PET-OMat-S (machine-learned potential) gives MgHfZrPd (#99) a K0 of 77 GPa.
MACE-MPA-0 (machine-learned potential) gives CrAgSe₄ (#10) a K0 of 32 GPa.
PET-OMat-S (machine-learned potential) predicts that ordered Ga₀.₄Al₀.₂In₀.₄As (#160) has a K0 of 55 GPa.
HSE06 predicts that Ag₄SrP₂ (#166) has a K0 of 68 GPa.
HISS gives MgBeCu₂F₈ (#2) a K0 of 81 GPa.
PBEsol predicts that NbWAl (Fmm2) has a K0 of 192 GPa.
SevenNet-l3i5 (machine-learned potential) predicts that IrGaGe (F-43m) has a K0 of 145 GPa.
PBEsol predicts that ZrTaMoSi₆ (#3) has a K0 of 182 GPa.
PET-OMat-S (machine-learned potential) predicts that Li₂TlPBr₆ (#148) has a K0 of 14 GPa.
PET-OMat-S (machine-learned potential) predicts that Sr₃Mn₂O₈ (#166) has a K0 of 78 GPa.
PET-OMat-S+D3(BJ) (machine-learned potential) gives ZrSn2S5Se (P3m1) a K0 of 39 GPa.
PBEsol gives La2AuNi2 (Immm) a K0 of 88 GPa.